crystal & symmetry & theory & result \\
\hline
Co$_2$La$_5$Sb & I4/mcm, #140 & DFT (r2SCAN) & avg. Bader vol. (La) 27.0 Å^3; avg. Bader vol. (Co) 26.0 Å^3; avg. Bader vol. (Sb) 41.8 Å^3 \\
U$_2$(C$_2$O$_4$)F$_6$·2H$_2$O & C2/c, #15 & r2SCAN+U & avg. Bader vol. (U) 15.3 Å^3; avg. Bader vol. (H) 1.8 Å^3; avg. Bader vol. (C) 5.2 Å^3; avg. Bader vol. (O) 16.1 Å^3; avg. Bader vol. (F) 13.3 Å^3 \\
Sc4CoRh2Ga & R-3m & DFT (r2SCAN) & avg. Bader vol. (Sc) 10.7 Å^3; avg. Bader vol. (Co) 19.5 Å^3; avg. Bader vol. (Rh) 25.8 Å^3; avg. Bader vol. (Ga) 21.9 Å^3 \\
Sr3PdGa2 & Pnma & DFT (r2SCAN) & avg. Bader vol. (Sr) 23.7 Å^3; avg. Bader vol. (Pd) 31.4 Å^3; avg. Bader vol. (Ga) 41.3 Å^3 \\
MnN$_2$H$_6$Cl$_2$ & C2/m, #12 & r2SCAN+U+rVV10 & avg. Bader vol. (Mn) 11.2 Å^3; avg. Bader vol. (N) 15.6 Å^3; avg. Bader vol. (H) 3.6 Å^3; avg. Bader vol. (Cl) 30.0 Å^3 \\
Ir$_5$HfSc$_4$ & P4/mmm, #123 & DFT (r2SCAN) & avg. Bader vol. (Sc) 9.6 Å^3; avg. Bader vol. (Hf) 11.9 Å^3; avg. Bader vol. (Ir) 23.6 Å^3 \\
PdLa$_2$Se$_3$ & Pnma, #62 & r2SCAN+rVV10 & avg. Bader vol. (La) 21.8 Å^3; avg. Bader vol. (Pd) 20.1 Å^3; avg. Bader vol. (Se) 28.3 Å^3 \\
SnY$_2$S & R3m, #160 & DFT (r2SCAN) & avg. Bader vol. (Y) 17.4 Å^3; avg. Bader vol. (Sn) 38.3 Å^3; avg. Bader vol. (S) 26.4 Å^3 \\
U$_2$Cs$_2$S$_5$ & Cmce, #64 & r2SCAN+rVV10 & avg. Bader vol. (Cs) 35.9 Å^3; avg. Bader vol. (U) 19.0 Å^3; avg. Bader vol. (S) 27.4 Å^3 \\
Ga$_3$AuPd$_4$Sr$_2$ & P$\bar{4}$m2, #115 & DFT (r2SCAN) & avg. Bader vol. (Sr) 18.4 Å^3; avg. Bader vol. (Pd) 22.7 Å^3; avg. Bader vol. (Au) 23.9 Å^3; avg. Bader vol. (Ga) 17.1 Å^3 \\
Fe$_6$Ti$_5$Sc & Immm, #71 & DFT (r2SCAN) & avg. Bader vol. (Sc) 9.5 Å^3; avg. Bader vol. (Ti) 9.6 Å^3; avg. Bader vol. (Fe) 16.4 Å^3 \\
SnInPd$_4$Mg$_2$ & R$\bar{3}$m, #166 & DFT (r2SCAN) & avg. Bader vol. (Mg) 5.6 Å^3; avg. Bader vol. (Pd) 21.5 Å^3; avg. Bader vol. (In) 17.5 Å^3; avg. Bader vol. (Sn) 18.8 Å^3 \\
Pd$_3$BBi & Pm$\bar{3}$m, #221 & DFT (r2SCAN) & avg. Bader vol. (Pd) 17.0 Å^3; avg. Bader vol. (B) 7.3 Å^3; avg. Bader vol. (Bi) 21.6 Å^3 \\
PdTa$_2$S$_6$ & C2/m, #12 & r2SCAN+rVV10 & avg. Bader vol. (Pd) 17.2 Å^3; avg. Bader vol. (Ta) 11.7 Å^3; avg. Bader vol. (S) 22.5 Å^3 \\
GaCd$_2$Pt & P6$_3$/mmc, #194 & DFT (r2SCAN) & avg. Bader vol. (Pt) 22.5 Å^3; avg. Bader vol. (Cd) 18.1 Å^3; avg. Bader vol. (Ga) 15.4 Å^3 \\
Au$_2$PdBa$_8$P & P2/m, #10 & DFT (r2SCAN) & avg. Bader vol. (Ba) 44.9 Å^3; avg. Bader vol. (Pd) 50.7 Å^3; avg. Bader vol. (Au) 57.5 Å^3; avg. Bader vol. (P) 46.0 Å^3 \\
AuCu$_4$Ta & F$\bar{4}$3m, #216 & DFT (r2SCAN) & avg. Bader vol. (Ta) 14.1 Å^3; avg. Bader vol. (Cu) 11.3 Å^3; avg. Bader vol. (Au) 19.1 Å^3 \\
Zn$_5$Tb$_4$Ge$_6$ & Cmc2$_1$, #36 & DFT (r2SCAN) & avg. Bader vol. (Tb) 17.9 Å^3; avg. Bader vol. (Zn) 15.9 Å^3; avg. Bader vol. (Ge) 25.7 Å^3 \\
FeB-type HfSi & - & DFT (r2SCAN) & avg. Bader vol. (Hf) 14.5 Å^3; avg. Bader vol. (Si) 19.3 Å^3 \\
Ac2ScCrO6 & P21/c & r2SCAN+U & avg. Bader vol. (Sc) 7.9 Å^3; avg. Bader vol. (Cr) 7.5 Å^3; avg. Bader vol. (Ac) 20.3 Å^3; avg. Bader vol. (O) 12.4 Å^3 \\
Mg4Pt2GaSi & P-6m2 & DFT (r2SCAN) & avg. Bader vol. (Mg) 6.3 Å^3; avg. Bader vol. (Pt) 36.9 Å^3; avg. Bader vol. (Ga) 18.6 Å^3; avg. Bader vol. (Si) 20.5 Å^3 \\
Pt$_2$ErSi$_2$ & I4/mmm, #139 & DFT (r2SCAN) & avg. Bader vol. (Er) 15.2 Å^3; avg. Bader vol. (Pt) 21.4 Å^3; avg. Bader vol. (Si) 13.1 Å^3 \\
CsN$_3$S$_2$O$_4$ & P2$_1$/c, #14 & DFT (r2SCAN) & avg. Bader vol. (Cs) 36.9 Å^3; avg. Bader vol. (N) 14.7 Å^3; avg. Bader vol. (S) 13.7 Å^3; avg. Bader vol. (O) 18.6 Å^3 \\
MgTa3Fe8 & P3m1 & DFT (r2SCAN) & avg. Bader vol. (Mg) 5.2 Å^3; avg. Bader vol. (Ta) 15.9 Å^3; avg. Bader vol. (Fe) 13.5 Å^3 \\